Calculated properties

| Compound | Symmetry | Method | Alloy formation enthalpy from the C2/c parent compounds TaPO$_5$ and TaAsO$_5$ [meV/atom] |
|---|---|---|---|
| Ta$_2$AsPO$_{10}$ | C2, monoclinic | PET-OMat-S (machine-learned potential) | 4.897 |